Computed values

Compound; System; Theory; Remark; Surface stress along the cell's 3.01 Å edge (positive if tensile) [N/m]; Surface stress perpendicular to the cell's 3.01 Å edge (positive if tensile) [N/m]; Magnitude of the shear surface stress along the cell's 3.01 Å edge [N/m]
unsupported (100) nanosheet of 5 cation layers taken from cubic rock-salt ZnO (Fm-3m); pristine surface; r²SCAN+rVV10; not checked against measurements; 4.18; 4.17; 0.00